Relaxed structures from a DFT study of these cases:
- P on Si's site with added H near the interface of HfO2/SiO2 on Si0.75Ge0.25(001) strained to Si
- P on Si's site near the interface of HfO2/SiO2 on Si0.75Ge0.25(001) strained to Si

They can include metastable forms and reference structures, such as a clean host or a free molecule. Learned potentials proposed many of the starting structures, and made any amorphous part.

A periodic cell (Ge22H4Hf33O130PSi99, net moment 1 μB), relaxed in r2SCAN:
289
Lattice="10.8885 0 0 0 10.8885 0 1.0626 -0.3853 38.1647" pbc="T T T"
O 2.897 2.681 0.072
O 8.372 8.053 0.136
Si 4.085 3.798 0.229
Si 9.516 9.21 0.215
Si 1.632 1.683 0.32
Si 2.038 6.994 0.291
Si 4.128 9.312 0.287
Si 7.248 6.917 0.411
Si 7.539 1.738 0.483
Si 9.19 3.497 0.49
Si 0.292 8.072 1.503
Ge 2.871 10.869 1.533
Si 5.72 2.705 1.61
Si 3.105 5.431 1.636
Ge 5.64 8.107 1.647
Si 8.549 10.87 1.635
Ge 8.348 5.314 1.731
Ge 0.114 2.677 1.77
Si 4.347 1.29 2.933
Ge 1.612 4.124 3.002
Si 9.863 6.706 2.959
Si 1.582 9.436 2.974
Ge 7.077 9.533 2.98
Si 6.974 4.005 3.135
Si 4.394 6.708 3.108
Si 9.82 1.204 3.172
Ge 8.46 8.071 4.35
Si 5.668 -0.045 4.375
Ge 2.989 2.644 4.358
Si 8.403 2.622 4.425
Si 0.256 5.419 4.434
Si 2.978 8.099 4.364
Si 5.709 5.373 4.518
Si 0.314 10.751 4.468
Si 1.652 1.267 5.803
Si 7.043 1.27 5.754
Si 4.327 3.995 5.79
Si 9.799 3.994 5.776
Si 1.641 6.747 5.752
Si 7.107 6.73 5.823
Si 4.356 9.439 5.761
Si 9.807 9.418 5.777
Ge 8.425 10.793 7.138
Si 0.272 2.627 7.16
Ge 5.676 2.6 7.155
Ge 2.973 5.365 7.165
Si 8.485 5.373 7.166
Ge 0.264 8.047 7.16
Si 5.726 8.088 7.171
Si 3.031 10.808 7.15
Si 9.812 1.259 8.536
Ge 7.07 4.019 8.523
Si 4.37 6.717 8.548
Ge 1.635 9.466 8.547
Si 4.373 1.204 8.579
Si 1.627 3.968 8.555
Si 9.841 6.675 8.585
Si 7.103 9.413 8.562
Si 3.01 2.598 9.883
Ge 8.425 2.599 9.933
Si 5.7 5.363 9.923
Si 8.511 8.083 9.915
Si 11.118 10.782 9.94
Si 0.317 5.327 9.961
Ge 3 8.062 9.971
Si 5.765 10.75 9.952
Si 1.644 1.232 11.211
Si 7.13 6.721 11.197
Si 4.375 3.932 11.268
Si 9.803 3.984 11.263
Si 4.415 9.409 11.326
Si 7.075 1.224 11.36
Si 1.62 6.71 11.391
Si 9.822 9.417 11.399
Ge 3.038 -0.071 12.63
Ge 11.124 2.543 12.572
Si 3.081 5.338 12.631
Ge 8.419 5.352 12.624
Si 5.748 2.622 12.705
Ge 5.817 8.007 12.696
Si 8.426 -0.11 12.76
Si 11.169 8.052 12.837
P 4.942 6.053 13.764
Ge 1.586 4.03 13.902
Si 7.027 4.055 14.045
Si 9.838 1.192 14.108
Si 4.354 1.319 14.088
Si 9.634 6.743 14.147
Si 1.861 9.344 14.089
Ge 7.046 9.499 14.284
Si 2.679 2.474 15.243
Si 10.891 5.141 15.248
Si 0.659 0.057 15.341
Si 8.693 2.892 15.306
Si 5.19 10.514 15.475
O 1.653 1.297 15.731
Si 8.07 7.825 15.661
O 9.848 3.973 15.807
Si 3.51 8.777 15.808
Si 5.008 6.851 15.867
O 6.629 7.111 16.037
H 0.789 5.747 16.344
O 3.043 3.294 16.601
O 8.045 2.219 16.657
H 5.68 0.123 16.794
O 11.195 10.27 16.797
O 4.694 5.783 17.046
O 8.807 8.054 17.117
O 2.572 8.857 17.177
O 6.36 3.807 17.829
Si 1.209 9.429 17.864
Si 7.679 2.871 18.097
Si 2.518 3.372 18.131
O 9.971 5.921 18.127
O 0.982 3.956 18.222
Si 5.15 4.811 18.261
Si 9.708 7.5 18.356
O 11.145 8.238 18.398
O 9.084 3.539 18.618
O 2.593 1.883 18.737
O 3.739 4.21 18.83
Si 10.412 4.494 18.781
O 1.694 10.316 19.116
O 7.164 1.764 19.155
O 5.835 5.649 19.468
Si 1.95 0.867 19.8
O 8.915 7.755 19.779
O 6.57 10.237 20.135
O 11.393 1.515 20.172
Si 7.391 0.748 20.392
O 10.636 4.752 20.352
O 9.009 0.507 20.482
Si 6.3 5.291 20.976
O 2.867 0.698 21.109
Si 10.25 1.194 21.239
O 7.755 4.657 21.245
Si 9.132 8.077 21.36
Hf 5.934 8.932 21.457
O 5.215 4.25 21.622
O 6.301 6.774 21.663
O 10.312 9.046 21.663
O 6.99 1.337 21.834
O 3.191 5.858 21.817
Hf 9.647 4.578 21.986
O 9.902 2.544 22.13
O 4.088 8.339 22.055
O 7.794 8.678 22.181
O 9.268 6.69 22.252
O 1.484 7.798 22.289
O 2.782 3.243 22.369
Si 3.819 4.469 22.371
O 10.825 0.361 22.51
Si 2.946 7.285 22.522
O 5.323 10.38 22.743
Hf 3.086 1.134 23.015
O 11.227 4.919 23.299
Hf 11.489 9.325 23.255
Hf 7.506 6.729 23.481
O 2.485 10.049 23.459
Hf 6.503 0.944 23.722
O 4.843 2.072 23.791
O 1.478 1.89 23.875
O 3.76 4.719 24.021
O 6.401 5.104 23.972
O 8.787 4.946 24.107
Hf 10.335 1.616 24.152
O 8.316 2.057 24.199
O 3.271 7.306 24.198
O 5.814 7.703 24.21
Hf 1.769 3.911 24.328
Hf 4.365 9.274 24.275
O 11.388 7.91 24.792
O 10.571 -0.223 24.901
Hf 10.356 6.116 24.885
O 8.654 7.527 24.948
Hf 4.978 6.012 25.147
O 6.151 10.221 25.054
O 3.648 0.422 25.215
Hf 7.43 3.696 25.172
O 10.929 3.167 25.424
O 1.31 5.565 25.621
O 6.51 1.739 25.744
Hf 4.488 2.275 25.933
O 2.648 3.077 26.042
O 5.522 4.094 26.08
Hf 2.085 7.393 26.148
O 3.655 8.844 26.181
O 6.645 6.321 26.488
O 3.689 6.101 26.66
O 8.538 9.823 26.689
O 9.725 6.058 26.765
Hf 6.744 -0.201 26.924
Hf 8.233 7.641 26.948
Hf 10.457 10.473 26.944
O 1.396 0.833 27.003
O 1.213 9.172 27.025
O 7.937 3.808 27.064
Hf 2.956 10.528 27.067
O 9.867 1.51 27.171
Hf 0.879 2.773 27.305
O 4.64 0.904 27.521
O 6.438 8.848 27.715
Hf 6.449 4.953 28.051
O 1.877 6.958 28.222
O 9.904 7.993 28.195
O 7.224 1.165 28.357
O 10.334 3.961 28.358
Hf 8.821 2.54 28.531
O 2.192 3.839 28.464
O 4.86 3.657 28.569
Hf 3.299 5.534 28.633
O 7.96 6.21 28.714
Hf 9.892 5.9 28.908
O 5.16 6.409 29
O 2.712 9.761 29.021
O 10.569 10.384 29.03
Hf 11.658 8.555 29.135
Hf 5.559 1.904 29.368
O 0.885 1.913 29.502
Hf 5.724 8.346 29.549
O 7.249 3.507 29.564
O 5.369 10.497 29.816
O 3.689 1.527 30.053
Hf 2.329 3.003 30.341
O 11.018 6.968 30.27
O 9.235 1.915 30.422
O 2.876 5.14 30.527
O 7.337 8.209 30.53
Hf 10.863 0.529 30.737
Hf 3.565 10.379 30.673
O 9.497 4.688 30.903
O 4.356 8.482 31.039
O 0.87 9.388 31.043
O 5.818 2.521 31.395
Hf 7.893 3.265 31.552
O 1.91 0.871 31.756
O 1.027 3.711 31.796
Si 10.544 4.517 32.112
Si 7.672 8.425 32.096
O 3.475 3.402 32.218
O 7.043 4.95 32.231
Hf 11.126 7.887 32.297
O 9.845 0.116 32.421
O 2.357 7.228 32.416
O 9.135 7.872 32.367
O 7.42 9.978 32.444
Hf 2.479 5.2 32.605
Si 4.798 2.615 32.67
O 7.772 1.726 32.788
O 11.199 5.829 32.777
O 6.467 7.613 32.924
O 3.178 9.848 32.85
O 4.225 1.13 33.031
Si 8.372 0.262 33.064
Si 2.714 0.486 33.139
O 4.696 5.959 33.093
Hf 4.018 7.963 33.119
O 9.742 3.582 33.211
Si 6.345 5.957 33.249
O 5.416 3.317 34.006
O 11.177 8.712 34.1
O 1.898 0.776 34.463
O 2.419 5.175 34.563
O 8.243 0.051 34.683
O 7.162 5.844 34.66
Si 9.966 3.419 34.873
O 3.389 7.593 34.975
O 11.495 2.875 35.216
O 8.781 2.485 35.416
O 9.621 4.897 35.414
O 9.243 7.452 35.405
O 3.475 2.53 35.486
Si 5.104 2.777 35.53
Si 10.746 8.111 35.527
Si 1.943 1.949 35.591
Si 8.472 6.042 35.614
Si 2.423 6.417 35.596
Si 7.796 1.216 35.707
O 6.184 1.544 35.655
O 11.803 6.94 35.879
O 5.454 3.756 36.79
O 10.824 9.173 36.785
O 1.866 1.238 37.045
O 2.843 5.82 37.053
O 7.87 5.941 37.119
O 8.129 0.727 37.202
H 5.855 9.494 37.249
H 10.749 3.553 37.339
O 4.084 7.823 37.972

A periodic cell (Ge22H4Hf33O130PSi99, charge +1), relaxed in r2SCAN:
289
Lattice="10.8885 0 0 0 10.8885 0 1.0626 -0.3853 38.1647" pbc="T T T"
O 2.905 2.664 0.08
O 8.381 8.037 0.145
Si 4.093 3.781 0.216
Si 9.527 9.192 0.204
Si 1.641 1.663 0.307
Si 2.051 6.974 0.275
Si 4.142 9.293 0.274
Si 7.26 6.895 0.402
Si 7.551 1.719 0.463
Si 9.203 3.479 0.475
Si 0.306 8.054 1.489
Ge 2.884 10.85 1.518
Si 5.733 2.688 1.594
Si 3.118 5.415 1.627
Ge 5.651 8.085 1.637
Si 8.562 10.855 1.623
Ge 8.363 5.294 1.72
Ge 0.124 2.658 1.76
Si 4.361 1.272 2.916
Si 9.878 6.688 2.943
Ge 1.623 4.107 2.987
Si 1.595 9.418 2.958
Ge 7.088 9.516 2.963
Si 6.985 3.987 3.12
Si 4.407 6.689 3.099
Si 9.83 1.188 3.162
Ge 3.002 2.627 4.34
Si 2.99 8.082 4.349
Ge 8.474 8.055 4.333
Si 8.414 2.608 4.41
Si 0.27 5.403 4.42
Si 5.68 10.827 4.359
Si 5.726 5.354 4.51
Si 0.328 10.734 4.454
Si 7.054 1.255 5.736
Si 1.656 6.731 5.735
Si 4.369 9.421 5.743
Si 1.667 1.25 5.787
Si 4.34 3.973 5.777
Si 9.811 3.979 5.758
Si 7.127 6.714 5.811
Si 9.822 9.4 5.761
Si 0.282 2.612 7.138
Ge 5.686 2.574 7.145
Ge 2.987 5.349 7.148
Ge 0.281 8.03 7.145
Si 3.045 10.788 7.135
Ge 8.44 10.782 7.117
Si 8.511 5.361 7.158
Si 5.741 8.074 7.152
Si 9.827 1.245 8.516
Si 1.629 3.958 8.53
Ge 7.084 4.003 8.498
Si 4.384 6.705 8.526
Si 7.113 9.41 8.537
Ge 1.647 9.452 8.536
Si 4.379 1.179 8.571
Si 9.868 6.667 8.582
Si 2.995 2.575 9.85
Ge 8.439 2.586 9.912
Si 5.714 5.348 9.896
Si 8.532 8.095 9.884
Si 11.131 10.773 9.927
Si 0.353 5.32 9.967
Ge 3.021 8.046 9.958
Si 5.77 10.72 9.952
Si 7.16 6.716 11.143
Si 1.66 1.209 11.207
Si 4.378 3.894 11.21
Si 9.837 3.953 11.241
Si 7.105 1.193 11.336
Si 4.433 9.36 11.342
Si 1.687 6.69 11.409
Si 9.846 9.405 11.385
Ge 3.056 -0.089 12.631
Ge 11.143 2.528 12.578
Si 5.719 2.575 12.642
Ge 8.472 5.382 12.567
Si 3.14 5.267 12.651
Ge 5.878 7.957 12.709
Si 8.44 -0.125 12.756
Si 11.196 8.044 12.821
P 5.039 5.965 13.841
Ge 1.582 4.028 13.921
Si 6.914 4.161 13.87
Si 4.343 1.324 14.094
Si 9.774 1.256 14.106
Si 9.639 6.774 14.133
Si 1.824 9.379 14.088
Ge 7.054 9.5 14.294
Si 10.877 5.174 15.239
Si 2.677 2.488 15.273
Si 8.582 2.995 15.31
Si 0.613 0.1 15.38
Si 5.194 10.522 15.473
O 1.645 1.31 15.738
Si 8.094 7.851 15.682
O 9.772 4.04 15.754
Si 3.504 8.798 15.798
Si 5.037 6.872 15.915
O 6.662 7.112 16.064
H 0.77 5.755 16.348
O 7.964 2.293 16.64
O 3.051 3.296 16.627
H 5.687 0.114 16.796
O 11.198 10.289 16.824
O 4.68 5.828 17.085
O 8.849 8.084 17.113
O 2.575 8.867 17.162
O 6.324 3.845 17.84
Si 1.229 9.45 17.891
Si 7.644 2.913 18.121
O 9.982 5.944 18.12
Si 2.505 3.387 18.159
O 0.962 3.959 18.199
Si 5.126 4.849 18.307
Si 9.73 7.521 18.375
O 11.17 8.254 18.412
O 9.07 3.571 18.586
O 2.598 1.909 18.776
O 3.708 4.254 18.849
Si 10.405 4.513 18.787
O 1.744 10.339 19.12
O 7.146 1.794 19.161
O 5.829 5.692 19.484
Si 1.965 0.884 19.847
O 8.921 7.783 19.775
O 6.556 10.272 20.139
O 11.389 1.508 20.177
O 10.639 4.763 20.348
Si 7.375 0.782 20.413
O 8.995 0.548 20.477
Si 6.309 5.332 20.995
O 2.866 0.72 21.159
Si 10.238 1.216 21.249
O 7.765 4.689 21.231
Si 9.14 8.114 21.361
Hf 5.934 8.981 21.484
O 5.218 4.287 21.62
O 10.33 9.078 21.635
O 6.317 6.822 21.658
O 3.19 5.888 21.796
O 6.975 1.368 21.851
Hf 9.654 4.606 22
O 4.09 8.369 22.037
O 9.901 2.574 22.131
O 9.274 6.723 22.245
O 7.809 8.723 22.182
O 1.494 7.843 22.266
O 2.794 3.269 22.383
Si 3.821 4.505 22.371
O 10.797 0.383 22.522
Si 2.95 7.316 22.504
O 5.288 10.433 22.753
Hf 3.124 1.177 23.077
Hf 11.496 9.356 23.249
O 11.238 4.937 23.301
Hf 7.515 6.779 23.48
O 2.488 10.079 23.499
Hf 6.473 0.983 23.753
O 4.859 2.131 23.837
O 1.476 1.91 23.88
O 6.408 5.161 23.935
O 3.753 4.78 24.01
O 8.793 4.96 24.092
Hf 10.333 1.642 24.165
O 8.305 2.081 24.2
O 3.266 7.34 24.183
O 5.815 7.744 24.196
Hf 1.792 3.924 24.336
Hf 4.36 9.308 24.286
O 11.386 7.915 24.766
O 10.576 -0.203 24.901
Hf 10.356 6.116 24.893
O 8.664 7.528 24.96
O 6.165 10.223 25.044
Hf 7.425 3.722 25.131
Hf 4.977 6.05 25.129
O 3.673 0.464 25.265
O 10.939 3.196 25.429
O 1.315 5.579 25.627
O 6.507 1.74 25.79
O 2.668 3.087 26.039
O 5.538 4.146 26.006
Hf 2.071 7.414 26.113
Hf 4.54 2.32 26.163
O 3.652 8.836 26.179
O 6.643 6.315 26.479
O 3.681 6.114 26.658
O 8.548 9.786 26.696
O 9.734 6.06 26.777
Hf 6.731 -0.239 26.924
Hf 10.445 10.488 26.934
O 1.411 0.842 27.021
O 7.946 3.793 27.031
Hf 8.229 7.623 26.961
O 1.183 9.167 27.018
O 9.881 1.528 27.145
Hf 2.955 10.51 27.068
Hf 0.895 2.778 27.296
O 4.719 0.701 27.569
O 6.435 8.804 27.734
Hf 6.426 4.88 27.986
O 4.973 3.275 28.228
O 1.826 6.974 28.208
O 9.857 7.964 28.256
O 7.302 1.075 28.373
O 10.348 3.957 28.362
Hf 8.824 2.533 28.514
O 2.254 3.822 28.46
Hf 3.202 5.595 28.619
O 7.925 6.149 28.697
Hf 9.864 5.882 28.929
O 5.129 6.287 28.988
O 2.697 9.723 29.022
O 10.553 10.389 29.026
Hf 11.615 8.558 29.141
Hf 5.622 1.734 29.395
O 0.894 1.91 29.501
O 7.221 3.464 29.547
Hf 5.721 8.249 29.547
O 5.398 10.43 29.88
O 3.702 1.475 30.04
Hf 2.353 2.965 30.342
O 11.028 6.941 30.28
O 9.24 1.921 30.414
O 2.923 5.095 30.525
O 7.323 8.13 30.544
Hf 10.859 0.53 30.734
Hf 3.56 10.328 30.668
O 9.482 4.679 30.903
O 4.333 8.406 31.011
O 11.732 9.376 31.046
O 5.802 2.51 31.386
Hf 7.879 3.25 31.534
O 1.92 0.848 31.752
O 1.025 3.701 31.767
Si 10.54 4.494 32.102
Si 7.667 8.393 32.101
O 3.457 3.357 32.239
O 7.044 4.935 32.229
Hf 11.123 7.858 32.293
O 9.843 0.117 32.418
O 2.351 7.197 32.415
O 9.131 7.846 32.378
O 7.426 9.954 32.418
Hf 2.471 5.17 32.596
Si 4.796 2.586 32.671
O 7.755 1.706 32.769
O 11.193 5.8 32.782
O 3.188 9.818 32.831
O 6.46 7.596 32.943
Si 8.363 0.246 33.046
O 4.239 1.099 33.043
Si 2.726 0.458 33.132
O 4.697 5.929 33.094
Hf 4.019 7.927 33.11
O 9.749 3.549 33.202
Si 6.344 5.933 33.254
O 5.421 3.296 34.003
O 11.185 8.686 34.099
O 1.912 0.741 34.461
O 2.418 5.146 34.558
O 8.227 0.028 34.666
O 7.166 5.816 34.662
Si 9.972 3.389 34.859
O 3.391 7.566 34.97
O 11.499 2.842 35.212
O 8.787 2.456 35.41
O 9.628 4.865 35.408
O 9.251 7.424 35.41
O 3.479 2.508 35.491
Si 5.106 2.758 35.524
Si 10.754 8.084 35.521
Si 1.949 1.921 35.58
Si 8.481 6.012 35.607
Si 2.427 6.389 35.585
Si 7.797 1.193 35.695
O 6.186 1.526 35.664
O 11.811 6.916 35.888
O 5.456 3.741 36.784
O 10.83 9.152 36.78
O 1.872 1.213 37.041
O 2.855 5.795 37.046
O 7.884 5.912 37.118
O 8.138 0.7 37.191
H 5.874 9.476 37.241
H 10.774 3.543 37.331
O 4.097 7.805 37.965

A periodic cell (Ge22H4Hf33O130PSi99, charge -1), relaxed in r2SCAN:
289
Lattice="10.8885 0 0 0 10.8885 0 1.0626 -0.3853 38.1647" pbc="T T T"
O 2.894 2.672 0.051
O 8.37 8.042 0.116
Si 4.08 3.79 0.23
Si 9.513 9.2 0.215
Si 1.632 1.673 0.321
Si 2.036 6.988 0.292
Si 4.123 9.305 0.288
Si 7.247 6.906 0.414
Si 7.536 1.73 0.481
Si 9.186 3.491 0.487
Si 0.291 8.066 1.506
Ge 2.871 10.862 1.539
Si 5.718 2.698 1.61
Si 3.1 5.425 1.637
Ge 5.639 8.102 1.646
Si 8.546 10.863 1.635
Ge 8.349 5.308 1.736
Ge 0.114 2.674 1.767
Si 4.347 1.287 2.94
Ge 1.61 4.12 3.008
Si 9.863 6.702 2.966
Si 1.58 9.432 2.981
Ge 7.075 9.528 2.985
Si 6.973 3.998 3.14
Si 4.391 6.705 3.108
Si 9.819 1.201 3.171
Ge 2.99 2.643 4.366
Si 8.406 2.618 4.432
Si 0.257 5.417 4.442
Si 2.978 8.097 4.371
Ge 8.46 8.07 4.358
Si 5.67 10.843 4.383
Si 5.707 5.373 4.519
Si 0.312 10.752 4.474
Si 1.651 1.269 5.813
Si 7.043 1.271 5.766
Si 4.325 4.001 5.797
Si 9.799 3.993 5.787
Si 1.64 6.748 5.762
Si 7.1 6.731 5.827
Si 4.356 9.441 5.771
Si 9.805 9.422 5.786
Si 0.278 2.631 7.177
Ge 5.679 2.612 7.162
Ge 2.973 5.369 7.179
Si 8.478 5.375 7.169
Ge 0.263 8.051 7.168
Si 5.726 8.092 7.183
Si 3.033 10.815 7.161
Ge 8.424 10.791 7.156
Si 9.817 1.26 8.55
Ge 7.073 4.025 8.543
Si 4.379 1.217 8.585
Si 1.636 3.97 8.579
Si 4.374 6.719 8.563
Si 9.835 6.675 8.585
Si 7.105 9.408 8.586
Ge 1.64 9.469 8.557
Si 3.037 2.613 9.911
Ge 8.433 2.604 9.948
Si 5.703 5.373 9.945
Si 8.513 8.07 9.938
Si 0.3 5.328 9.962
Ge 3.001 8.069 9.984
Si 5.776 10.777 9.958
Si 11.125 10.785 9.951
Si 1.644 1.25 11.218
Si 7.128 6.717 11.237
Si 4.398 3.954 11.317
Si 9.781 4.011 11.287
Si 4.411 9.452 11.317
Si 7.064 1.261 11.386
Si 1.583 6.723 11.383
Si 9.822 9.426 11.412
Ge 3.039 -0.05 12.638
Ge 11.123 2.559 12.573
Si 3.059 5.384 12.611
Ge 8.368 5.305 12.686
Ge 5.798 8.052 12.675
Si 8.435 -0.088 12.76
Si 5.81 2.681 12.776
Si 11.162 8.059 12.852
P 4.928 6.097 13.695
Ge 1.609 4.036 13.893
Si 9.89 1.162 14.115
Si 4.387 1.328 14.08
Si 9.634 6.717 14.146
Si 1.895 9.327 14.095
Si 7.036 4.068 14.247
Ge 7.061 9.505 14.272
Si 2.707 2.471 15.227
Si 10.91 5.124 15.249
Si 0.705 0.04 15.324
Si 8.758 2.852 15.295
Si 5.206 10.512 15.469
Si 8.081 7.818 15.643
O 1.681 1.296 15.723
O 9.913 3.938 15.845
Si 5.021 6.844 15.819
Si 3.534 8.767 15.808
O 6.629 7.14 16.039
H 0.815 5.751 16.332
O 3.063 3.28 16.6
O 8.116 2.186 16.678
H 5.694 0.126 16.789
O 11.23 10.285 16.802
O 4.712 5.767 17.001
O 8.82 8.062 17.108
O 2.605 8.866 17.194
O 6.388 3.798 17.826
Si 1.24 9.444 17.864
Si 7.714 2.871 18.08
Si 2.548 3.376 18.124
O 10.003 5.937 18.128
O 1.012 3.958 18.233
Si 5.177 4.812 18.216
Si 9.731 7.517 18.335
O 11.162 8.263 18.409
O 9.102 3.557 18.641
O 2.628 1.9 18.772
O 3.77 4.22 18.817
Si 10.437 4.503 18.761
O 1.719 10.327 19.133
O 7.188 1.791 19.171
O 5.858 5.663 19.429
Si 1.971 0.878 19.816
O 8.936 7.766 19.771
O 6.575 10.265 20.141
O 11.407 1.529 20.174
O 10.661 4.768 20.342
Si 7.399 0.776 20.4
O 9.015 0.518 20.502
Si 6.298 5.319 20.941
O 2.862 0.716 21.151
Si 10.261 1.213 21.234
O 7.757 4.708 21.263
Si 9.144 8.096 21.344
Hf 5.937 8.961 21.446
O 5.211 4.284 21.597
O 6.283 6.806 21.629
O 10.305 9.082 21.669
O 6.992 1.351 21.85
O 3.179 5.886 21.789
Hf 9.664 4.6 21.957
O 9.905 2.563 22.131
O 4.089 8.369 22.063
O 7.795 8.683 22.166
Si 3.817 4.501 22.348
O 9.294 6.714 22.252
O 1.49 7.845 22.265
O 2.787 3.267 22.374
O 10.84 0.39 22.512
Si 2.942 7.311 22.5
O 5.304 10.412 22.739
Hf 3.118 1.173 23.05
Hf 11.496 9.36 23.244
O 11.233 4.926 23.298
Hf 7.506 6.741 23.435
O 2.495 10.079 23.504
Hf 6.473 0.968 23.733
O 4.86 2.117 23.823
O 1.484 1.911 23.885
O 6.398 5.136 23.933
O 3.753 4.771 23.994
Hf 10.335 1.647 24.139
O 8.787 4.945 24.093
O 8.304 2.068 24.203
O 3.254 7.325 24.182
O 5.811 7.715 24.188
Hf 1.793 3.922 24.325
Hf 4.367 9.287 24.259
O 11.375 7.918 24.765
O 10.567 -0.197 24.893
Hf 10.345 6.116 24.868
O 8.636 7.509 24.938
O 6.159 10.208 25.038
Hf 7.425 3.711 25.12
Hf 4.973 6.036 25.12
O 3.671 0.472 25.274
O 10.936 3.186 25.426
O 1.302 5.578 25.618
O 6.502 1.726 25.786
O 2.666 3.092 26.04
O 5.536 4.136 26.005
Hf 4.534 2.307 26.149
Hf 2.064 7.41 26.102
O 3.645 8.832 26.164
O 6.628 6.312 26.483
O 3.674 6.105 26.652
O 8.544 9.783 26.684
O 9.725 6.062 26.76
Hf 6.727 -0.237 26.912
Hf 8.22 7.615 26.937
Hf 10.441 10.486 26.923
O 1.408 0.838 27.018
O 7.939 3.787 27.027
O 1.179 9.166 27.012
Hf 2.955 10.505 27.053
O 9.879 1.523 27.154
Hf 0.892 2.775 27.286
O 4.716 0.7 27.57
O 6.427 8.808 27.729
Hf 6.42 4.875 27.979
O 4.965 3.279 28.233
O 1.823 6.973 28.202
O 9.854 7.964 28.24
O 7.297 1.075 28.37
O 10.344 3.959 28.353
Hf 8.82 2.535 28.511
O 2.244 3.823 28.458
Hf 3.197 5.593 28.612
O 7.922 6.145 28.689
Hf 9.86 5.886 28.913
O 5.124 6.289 28.984
O 2.694 9.723 29.017
O 10.547 10.387 29.021
Hf 11.609 8.557 29.134
Hf 5.617 1.737 29.392
O 0.89 1.909 29.5
O 7.216 3.463 29.546
Hf 5.714 8.251 29.54
O 5.394 10.434 29.883
O 3.696 1.477 30.036
Hf 2.348 2.967 30.339
O 11.021 6.943 30.27
O 9.238 1.922 30.41
O 2.918 5.095 30.52
O 7.315 8.133 30.538
Hf 10.854 0.529 30.73
Hf 3.554 10.33 30.665
O 9.478 4.679 30.894
O 4.326 8.408 31.004
O 11.725 9.376 31.042
O 5.793 2.518 31.383
Hf 7.874 3.254 31.534
O 1.914 0.848 31.748
O 1.018 3.701 31.763
Si 10.532 4.495 32.097
Si 7.662 8.392 32.096
O 3.449 3.358 32.237
O 7.038 4.94 32.224
Hf 11.119 7.862 32.297
O 9.837 0.12 32.414
O 2.345 7.199 32.408
O 9.126 7.843 32.363
O 7.425 9.953 32.415
Hf 2.464 5.171 32.598
Si 4.79 2.591 32.673
O 7.747 1.703 32.753
O 11.188 5.801 32.773
O 3.182 9.82 32.826
O 6.455 7.597 32.938
Si 8.358 0.247 33.048
O 4.234 1.098 33.031
Si 2.72 0.46 33.131
O 4.692 5.932 33.088
Hf 4.012 7.928 33.111
O 9.739 3.553 33.194
Si 6.34 5.934 33.255
O 5.414 3.3 34.002
O 11.166 8.696 34.092
O 1.905 0.745 34.456
O 2.418 5.157 34.553
O 8.217 0.036 34.664
O 7.159 5.819 34.66
Si 9.963 3.394 34.859
O 3.382 7.573 34.96
O 11.492 2.844 35.194
O 8.771 2.462 35.389
O 9.619 4.874 35.394
O 9.239 7.43 35.392
O 3.469 2.514 35.468
Si 5.097 2.764 35.532
Si 10.739 8.095 35.524
Si 1.942 1.922 35.585
Si 8.472 6.019 35.616
Si 2.418 6.398 35.592
Si 7.787 1.199 35.703
O 6.176 1.529 35.65
O 11.796 6.918 35.858
O 5.447 3.748 36.782
O 10.823 9.156 36.777
O 1.867 1.218 37.038
O 2.84 5.813 37.048
O 7.876 5.919 37.118
O 8.133 0.716 37.191
H 5.845 9.488 37.245
H 10.733 3.541 37.327
O 4.082 7.815 37.959
